DFT (PBEsol) run on isolated Sn atom on a single WS₂ layer (remark: the same calculation in r2SCAN+rVV10 missed its lab check on metal adatoms) finished: adsorption energy from the free atom (negative if bound) = -1.022 eV
harmonic transition-state theory on optB88-vdW//rev-vdW-DF2 run on surface reaction CC(O)CCHO* + O* ⟶ CC(O)CCO* + OH* on the Ir(100) slab (remark: the same calculation in rev-vdW-DF2 missed its lab check on barriers; a much lower path may exist) finished: log10 of the forward rate constant in s⁻¹ (200 °C, per site at unit coverages) = 0.0, log10 of the forward rate constant in s⁻¹ (300 °C, per site at unit coverages) = 2.5, log10 of the forward rate constant in s⁻¹ (400 °C, per site at unit coverages) = 4.2, log10 of the backward rate constant in s⁻¹ (300 °C, per site at unit coverages) = 2.5
r2SCAN with semicore states run on amorphous ternary oxide containing indium and gallium in a mole ratio of 2 to 1, O atom (bonded to 2 In and 1 Ga at 1.83 to 2.20 Å), defect-free, melt-quenched sample 7 (remark: such values missed their lab check; a learned potential made the glass) finished: quadrupole coupling C_Q of ¹⁷O = 4.70 MHz
HSE06 ΔSCF on r2SCAN+rVV10 geometries run on Si0.5Ge0.5(100)-(2×1), with one H on each dimer atom, C atom (in CH3Zn; bonded to 3 H and Zn) of reacted ZnMe2 (split into CH3Zn (on Ge) and CH3 (on Si)), coverage 0.82 per nm² (remark: its lab check passed, but had no case like this; one random arrangement of the alloy; other products may be lower; a charge-transfer final state, so the main line may lie higher) finished: core-level C 1s binding energy (from the vacuum level of the adsorbate-free surface, calibrated to one measured line) = 288.55 eV
RPBE//rev-vdW-DF2 run on the reaction cyclo[CCCH2CHCHCHCHCH]* + O* → cyclo[CCCH2CHCCHCHCH]* + OH* on Rh(100) finished: activation barrier from the separately adsorbed reactants = 1.39 eV
DFT (r2SCAN) run on amorphous ternary oxide containing indium and gallium in a mole ratio of 3 to 1, O atom (bonded to 4 In; 3.61 Å from the defect) at interstitial H (charge +1; as a hydroxyl; nearest metals Ga at 2.5 Å, In at 2.5 Å, In at 2.6 Å, In at 2.6 Å and In at 3.1 Å) (remark: not checked against measurements; a learned potential made the glass; without the cell's charged background, about 0.2 eV higher per unit of positive charge; with the core hole its sign may differ) finished: initial-state O 1s binding-energy shift (relative to its element's mean in the defect-free film) = 0.29 eV, initial-state O 1s binding-energy shift (relative to the same atom without the defect) = 0.03 eV
DFT (r2SCAN) run on amorphous ternary oxide containing indium and zinc in a mole ratio of 1 to 1, O atom (bonded to 3 In and 1 Zn; 3.18 Å from the defect) at interstitial H (charge +1; as a hydroxyl; nearest metals Zn at 2.5 Å, Zn at 2.6 Å, Zn at 2.6 Å, In at 2.6 Å and In at 2.8 Å) (remark: such values missed their lab check; a learned potential made the glass) finished: quadrupole coupling C_Q of ¹⁷O = -2.96 MHz, field-gradient asymmetry η = 0.81
RPBE on r2SCAN geometries run on Ta4N5 [I4/m], Be on N's site, the lowest of the inequivalent sites, rich limits set by the pure elements or spontaneous vacancies, ignoring other compounds (remark: not checked against measurements) finished: solution energy (Ta-rich, Be from bulk Be) = 1.12 eV, solution energy (N-rich, Be from bulk Be) = 2.54 eV
DFT (r2SCAN) run on GaAlAs₂ (P-4m2) doped with silicon to 6.8×10²⁰ cm⁻³ (3.12% of the arsenic sites), non-SOC calculation, ordered alloy host at its undoped r2SCAN lattice constants, periodic neutral impurity array (remark: not checked against measurements) finished: number of free holes per dopant = 1
HSE06 ΔSCF on r2SCAN geometries run on underdense amorphous InGaZnO₄ of density 5.24 g/cm³, O atom (neighbours Ga at 1.78 Å (which has 4 O), Ga at 1.89 Å (4 O), Zn at 1.93 Å (4 O); 3.51 Å from the defect) at an O vacancy with one H 4.2 Å away (charge -1; as H on metal; the missing O was bonded to 2 In and 1 Zn; the metals nearest to the vacant site are In at 1.6 Å, In at 1.8 Å, Zn at 2.2 Å, Zn at 2.6 Å and In at 3.4 Å) (remark: not checked against measurements; a learned potential made the glass; metals trap two of the electrons, and in HSE06 such forms are almost never as stable as charge +1; without the cell's charged background, about 0.2 eV higher per unit of positive charge) finished: core-level O 1s binding-energy shift (relative to its element's mean in the defect-free film) = -0.10 eV
DFT (PBEsol) run on hydroxylated monoclinic HfO2(-111), with 2.3 terminal OH and 2.3 bridging OH per nm², band of the bend of OH bonded to two Hf (mixed with the Hf-O stretch of OH bonded to two Hf; the lower in wavenumber of 2 such; one mode per cell) at the reacting site before the step O-HfCl3* + H2O → O-HfCl2(OH)* + HCl (earlier: HfCl4 binds at O-H and loses Cl as HCl), 1.3 nm² cell (remark: not checked against measurements) finished: infrared intensity (per cell, field normal to the surface) = 29 km/mol
optB88-vdW//rev-vdW-DF2 run on the reaction HCOOH* → CHOH* + O* on Ru(0001) precovered with 1.3 chd per nm², 1.59 nm² cell, chd: 1,3-cyclohexadiene (remark: the same calculation in rev-vdW-DF2 missed its lab check on clean surfaces' barriers; an adsorbed state may be short-lived; the search may have missed a lower arrangement of the layer) finished: reverse activation barrier from the separately adsorbed products = 1.23 eV
PBEsol + harmonic transition-state theory on rescaled r2SCAN geometries and vibrations run on Pt [Fm3̄m], iodine hopping between interstitial positions, via kick-out of Pt by I, p(I2) = 1 bar, assuming the dilute limit and no compound formation (remark: not checked against measurements; run without spin, though r2SCAN would give the crystal moments; the small cell strains the interstitial, raising its energy; the small cell strains the saddle, raising its energy; one saddle of the network is mostly a move of host atoms, with an assumed prefactor) finished: log10 of the permeability in atoms/(m s) (100 °C) = -93.5, log10 of the permeability in atoms/(m s) (400 °C) = -43.6, log10 of the permeability in atoms/(m s) (800 °C) = -20.5
LAK on r2SCAN geometries run on amorphous ternary oxide containing gallium and zinc in a mole ratio of 1 to 5, O atom (bonded to 1 Ga and 3 Zn at 1.88 to 2.07 Å), defect-free, melt-quenched sample 5 (remark: such values missed their lab check; a learned potential made the glass) finished: quadrupole coupling C_Q of ¹⁷O = -2.64 MHz
r2SCAN+rVV10 run on amorphous Ta3N5, one triplet O2 molecule, at one cell's lowest site, centred 2.7 Å from the nearest atom of the undisturbed glass, closest contact O to N 2.73 Å (remark: not checked against measurements; a learned potential made the glass; the search can miss sites where the gas takes an electron or reacts; for the intact gas, which may also react with the glass) finished: solution energy (from the free gas, negative if bound) = -0.25 eV, zero-point correction to the solution energy = 0.04 eV
rev-vdW-DF2 run on reaction SiHC(CH3)(NCH3)2* → Me-amd* + SiH* on Ni(111), Me-amd: N,N'-dimethylacetamidinate finished: C-Si distance in the transition state (breaking bond) = 2.18 Å, magnitude of the transition state's imaginary frequency (rigid slab) = 115 cm-1, net Bader charge on the adsorbate in the transition state = -0.24 e, zero-point correction to the forward barrier = -0.02 eV
r2SCAN-D4/SMD//B3LYP-D4 run on acid hydrolysis of the Si–O bond in the SiO₂ cluster model Si(OH)₃-OSi(OSiH₃)₃ by aqueous H₃O⁺, explicit solvation by 3 further H2O, 1 mol dm⁻³ etchant, by an associative mechanism (remark: this method missed its lab check; probably too high, as the hydronium must stay beside the bond) finished: Gibbs energy barrier at 25 °C (largest rise from the reactants or any minimum reached first) = 83.4 kJ/mol, log10 of the Eyring rate per bond in s⁻¹ (25 °C, 1 mol/L of etchant) = -1.8
transition-state theory with Eckart tunneling on ωB97M-V//ωB97X-D3(BJ) run on the gas-phase abstraction GeCl2 + SiCl3 → GeCl + SiCl4 (remark: overstated, as the saddle lies below the reactants) finished: log10 of the reaction probability per collision (100 °C, high-pressure limit) = -1.9, log10 of the reaction probability per collision (200 °C, high-pressure limit) = -2.7, log10 of the reaction probability per collision (300 °C, high-pressure limit) = -3.2, log10 of the reaction probability per collision (400 °C, high-pressure limit) = -3.6
RPBE//rev-vdW-DF2 run on Mo(CH2CHCH2)Cp(CO)2 adsorbed on Mo(110) precovered with 9.1 NH per nm², 1.75 nm² cell (remark: the same calculation in rev-vdW-DF2 missed its lab check on clean surfaces; the layer has a lower arrangement that the search missed) finished: adsorption energy (negative if bound) = 0.55 eV
LAK with a full core hole on r2SCAN geometries run on amorphous ternary oxide containing indium and gallium in a mole ratio of 1 to 1, O atom (neighbours Ga at 1.87 Å (which has 5 O), Ga at 1.91 Å (5 O), In at 2.25 Å (6 O)), quenched structure 6, no defects, broadening of 1 eV, energy axis shifted so the ZnO peak matches experiment (remark: not checked against measurements; a learned potential made the glass) finished: peak cross-section of the O K-edge absorption (1st of 3 peaks) = 0.86 Mb, peak cross-section of the O K-edge absorption (2nd of 3 peaks) = 0.92 Mb, peak cross-section of the O K-edge absorption (3rd of 3 peaks) = 0.90 Mb
DFT (r2SCAN) run on Si-I, bismuth-platinum pair (Bi_Si–Pt_Si), total spin moment of 1 μB in the 0 charge state and 0 μB in the -1 charge state, with a metastable structure in the -1 charge state (remark: the spin is unsure; such energies were too low in their lab check) finished: vertical photoionization energy (electron release from charge -1) = 0.16 eV, vertical emission energy if radiative (hole capture at charge -1) = 0.61 eV, vertical photoionization energy (hole release from charge 0) = 0.73 eV
DFT-LDA run on polar orthorhombic (Pca21) Hf0.5Zr0.5O2 with Ge on 6.25% of the cation sites and Ce on 6.25% of the cation sites, stress-free, one quasi-random Hf14Zr14Ge2Ce2O64 cell, single domain, axis 1 the long one and 3 along the polarization as counted from fluorite (remark: not checked against measurements) finished: piezoelectric constant d33,f of a clamped film (along c) = -5.44 pm/V
r2SCAN with HSE06 band edges run on WO3 [P21/c], Cd on W's site (remark: the host's gap is unsure; the carriers probably lie mostly on the host's atoms) finished: transition level above valence band (+3/+2) = 0.84 eV, transition level below conduction band (+3/+2) = 2.27 eV, transition level above valence band (0/-4) = 1.60 eV, transition level below conduction band (0/-4) = 1.51 eV
rev-vdW-DF2 run on SiH3CH3 adsorbed on Ru/Si-terminated CsCl-type RuSi(110) precovered with 2.1 tmm per nm², 0.97 nm² cell, tmm: trimethylenemethane (remark: it may split as it lands) finished: shortest bond from adsorbate Si to surface Ru = 2.43 Å, shortest bond from adsorbate Si to surface Si = 2.86 Å, shortest bond from adsorbate H to surface Ru = 1.67 Å, longest C-H bond length within the adsorbate = 1.10 Å, C-Si bond length within the adsorbate = 1.89 Å, longest Si-H bond length within the adsorbate = 1.86 Å